{"compound": "Ge₂Si₅C₅", "space_group": "P3m1, #156", "system": "Ga-on-Si substitution (site 3 of 5), 1/20 substitution", "method": "LDA", "remark": "doubtful: it includes the strain energy of another functional's geometry", "ΔE_sub [eV]": -0.15}
{"compound": "Nb3VO10", "space_group": "Pm", "method": "rVV10", "calculated bandgap [eV]": 1.58}
{"compound": "In₂Cu₂NiRhZr₂", "space_group": "P-4m2, #115", "system": "neutral In on the Ni site, periodic cell with 32 atoms", "method": "PBEsol", "N(E) within ~0.4 eV of E_F [states/eV per atom]": 0.479}
{"compound": "Al₂GaZr", "space_group": "I4/mmm, #139", "system": "neutral Al on the Zr site, pure-element reservoirs, 36-atom supercell", "method": "r2SCAN", "defect formation energy [eV]": 3.15}
{"compound": "Ti4Tl3InSn4", "space_group": "Cm", "method": "PBEsol", "N(E) within ~0.4 eV of E_F [states/eV per atom]": 0.621}
{"compound": "Pb₂O₃", "space_group": "P2₁/c, #14", "system": "(001) slab, t_film = 10.8 Å", "method": "HSE06", "calculated minimum direct band gap [eV]": 2.290}
{"compound": "CuFrO", "space_group": "Cmcm, #63", "method": "MS0", "remark": "doubtful: it includes the strain energy of another functional's geometry", "ΔE_f [eV atom⁻¹]": -1.00}
{"compound": "Ni₂CoSb", "space_group": "P4/mmm, #123", "system": "Si-on-Sb substitution, 1/8 substitution", "method": "HSE06", "N(E) within ~0.4 eV of E_F [states/eV per atom]": 0.454}